Simulation summary

Formula; Symmetry; System; Functional; Remark; Surface energy [J/m2]
CsTl2NbTe4; I-42m; (001) surface, 18.0 Å film; PET-OMAD-S (machine-learned potential); -; 0.09
BaCa2Sn; Cmcm; (001) surface, 9.0 Å film; r2SCAN+SOC; -; 0.62
intermetallic Ni3AgSn3 (010) surface; Cm; 10.2 Å film; r2SCAN meta-GGA; -; 1.09
Mo3InS3 (molybdenum indium sulfide); P63/m; (0001) slab, 11.1 Å film; DFT-LDA; doubtful: it includes the strain energy of another functional's geometry; 1.16
intermetallic Ta5W (110) surface; P4/mmm; 4.6 Å film; PET-OMat-S (machine-learned potential); -; 2.38
intermetallic Ta4Mn (101) surface; I4/m; 8.6 Å film; PET-OMat-S (machine-learned potential); -; 2.72
CsRu2As2; I4/mmm; (101) surface, 15.5 Å film; HSE06 hybrid DFT; doubtful: it includes the strain energy of another functional's geometry; 1.03
La2ScGe2 (lanthanum scandium germanide); P4/mbm; (100) slab, 7.5 Å film; HSE06 hybrid DFT; doubtful: it includes the strain energy of another functional's geometry; 1.31
intermetallic La2AgSn2 (100) surface; P4/mbm; 15.2 Å film; rMS-RPBEl; doubtful: it includes the strain energy of another functional's geometry; 0.87
VNi2Al3; P4/mmm; (110) surface, 7.8 Å film; optB86b-vdW; doubtful: it includes the strain energy of another functional's geometry; 1.99
Cu2P (copper phosphide); Fm-3m; (111) slab, 15.6 Å film; MACE-MPA-0 (machine-learned potential); -; 0.58
Na3BiO4; P2/c; (010) surface, 13.4 Å film; DFT-LDA; doubtful: it includes the strain energy of another functional's geometry; 0.73
Bi3InS6 (bismuth indium sulfide); P21/m; (010) slab, 6.0 Å film; DFT-LDA; doubtful: it includes the strain energy of another functional's geometry; 0.75
HgZn2Te3 (mercury zinc telluride); Imm2; (010) slab, 13.2 Å film; DFT (PBEsol); -; 0.32
HfMoN; P4/nmm; (110) surface, 9.0 Å film; DFT (PBEsol); -; 2.23
intermetallic Sc2AgGa2 (100) surface; P4/mbm; 6.7 Å film; DFT-LDA; doubtful: it includes the strain energy of another functional's geometry; 1.76
sodium gallate (NaGaO2); I-42d; (110) slab, 7.3 Å film; HSE06 hybrid DFT; -; 1.15
intermetallic ScZrZn2 (110) surface; Fm-3m; 7.0 Å film; OFR2; doubtful: it includes the strain energy of another functional's geometry; 1.57
Zr3Ta2C5 (zirconium tantalum carbide); C2/m; (100) slab, 9.3 Å film; MACE-MPA-0 (machine-learned potential); -; 3.66
La1 P2 Sb1 (010) surface; Cm; 15.9 Å film; PBEsol+D3(BJ); doubtful: it includes the strain energy of another functional's geometry; 1.31
cobalt pyrovanadate (Co2V2O7); C2/m; (010) slab, 8.5 Å film; HSEsol; doubtful: it includes the strain energy of another functional's geometry; 0.55
MoAl; Fd-3m; (110) surface, 4.4 Å film; DFT-LDA; doubtful: it includes the strain energy of another functional's geometry; 2.47
intermetallic CoCu4Al5 (010) surface; C2/m; 8.0 Å film; PET-OMat-S (machine-learned potential); -; 1.45
Ca3WN3 (calcium tungsten nitride); P63/m; (0001) slab, 12.5 Å film; r2SCAN meta-GGA; doubtful: the reference from which the result counts may be unsound; 0.65